{"formula": "RuW₂Ta₂", "sg": "C2/m, no. 12", "xc": "vdW-DF-C09", "density of states within about 0.2 eV of the Fermi level [states/eV per atom]": 0.728}
{"formula": "Ti6WO12", "sg": "R-3", "xc": "r2SCAN+D3(BJ)", "largest spin moment on one atom [μB]": 1.150}
{"formula": "YAgSSe", "sg": "Cmm2", "case": "+1.5% uniaxial strain along [010]", "xc": "DFT (r2SCAN)", "longest distance from Ag to its first shell of neighbours [Å]": 2.687, "mean transverse strain [%]": -0.441}
{"formula": "SnPb₃STe₃", "sg": "R3m, no. 160", "case": "-2% uniaxial strain along [0001]", "xc": "PET-OMAD-S (machine-learned potential)", "volume [Å³ per atom]": 30.6}
{"formula": "famatinite Cu₃SbS₄", "sg": "I4̄2m, no. 121", "xc": "hybrid DFT (HSE06)", "remark": "doubtful", "calculated smallest direct gap [eV]": 0.822, "measured": "band gap 0.74 eV (famatinite, 298 K)"}
{"formula": "Ta4W4TiRu", "sg": "P-1", "xc": "DFT (PBEsol)", "mean distance from Ti to its 8 nearest neighbours [Å]": 2.774}
{"formula": "Lu₂BaO₄", "sg": "Cmcm, no. 63", "xc": "DFT (r2SCAN)", "formation energy [eV per atom]": -3.54}
{"formula": "In₂Au₄SbBi", "sg": "Fmmm, no. 69", "xc": "WC", "remark": "doubtful: it includes the strain energy of another functional's geometry", "formation energy [eV per atom]": 0.03}
{"formula": "Ti2TaMo3", "sg": "Cmmm", "case": "-1% uniaxial strain along [100]", "xc": "r2SCAN+SOC", "density of states within about 0.2 eV of the Fermi level [states/eV per atom]": 1.463, "energy relative to the unstrained cell [meV/atom]": 0.379, "uniaxial stress, positive in tension [GPa]": -0.665}
{"formula": "ScTiInAl", "sg": "I4/mmm", "case": "on the lattice of ZrScInAl", "xc": "WC", "density of states within about 0.2 eV of the Fermi level [states/eV per atom]": 0.723, "spin polarisation near the Fermi level [%]": 4.54, "largest spin moment on one atom [μB]": 0.937}
{"formula": "cadmium diphosphide (CdP₂)", "sg": "I4₁22, no. 98", "xc": "DFT-LDA", "formation energy [eV per atom]": -0.10}
{"formula": "Ga₂Ti₃Hf", "sg": "P3̄m1, no. 164", "xc": "DFT (PBEsol)", "remark": "without LO-TO splitting", "highest zone-center phonon frequency [cm⁻¹]": 280}
{"formula": "FeMnB₂", "sg": "Amm2, no. 38", "xc": "WC", "density of states within about 0.2 eV of the Fermi level [states/eV per atom]": 0.572, "mean Fermi velocity [10⁵ m/s]": 3.089, "spin polarisation near the Fermi level [%]": -20.93, "largest spin moment on one atom [μB]": 1.888}
{"formula": "Hg₅Se₂Te₃", "sg": "R3m, no. 160", "case": "+1.5% uniaxial strain along [1-100]", "xc": "SevenNet-l3i5 (machine-learned potential)", "lowest optical phonon at the zone centre (negative if imaginary) [cm⁻¹]": 15.82}
{"formula": "NiRhMo₂", "sg": "I4/mmm, no. 139", "xc": "DFT (r2SCAN)", "remark": "doubtful: the average over energy may be far from the value at the Fermi level itself, and can even change the other way", "density of states within about 0.2 eV of the Fermi level [states/eV per atom]": 0.909, "mean Fermi velocity [10⁵ m/s]": 3.797}
{"formula": "YAuAgMg", "sg": "F-43m", "xc": "revTPSS", "volume [Å³ per atom]": 20.4}
{"formula": "BiSrCdAsO₆", "sg": "R3, no. 146", "xc": "DFT (r2SCAN)", "formation energy [eV per atom]": -1.67}
{"formula": "Al₃Ga₂N₅", "sg": "R3m, no. 160", "xc": "DFT (PBEsol)", "volume [Å³ per atom]": 10.8}
{"formula": "Rb₄HClBr₂", "sg": "P2/m, no. 10", "case": "-3% uniaxial strain along [001], other dimensions held", "xc": "CHGNet 0.3.0+D3(BJ) (machine-learned potential)", "lowest optical phonon at the zone centre (negative if imaginary) [cm⁻¹]": 19.97}
{"formula": "nickel carbide (Ni₃C)", "sg": "R3̄c, no. 167", "case": "+1% uniaxial strain along [11-20]", "xc": "BEEF-vdW", "calculated band gap [eV]": 0.00}
{"formula": "AlGa₃SbAs₃", "sg": "Amm2, no. 38", "xc": "mBEEF", "formation energy [eV per atom]": -0.37}
{"formula": "ZnVSc₂N", "sg": "P4/mmm, no. 123", "xc": "DFT (r2SCAN)", "formation energy [eV per atom]": -0.97}
{"formula": "Pt₂SSe₃", "sg": "Cm, no. 8", "case": "at 4 GPa", "xc": "rVV10", "remark": "without LO-TO splitting", "highest zone-center phonon frequency [cm⁻¹]": 293}
{"formula": "ScYCTe", "sg": "P6̄m2, no. 187", "xc": "hybrid DFT (HSE06)", "calculated band gap [eV]": 0.00}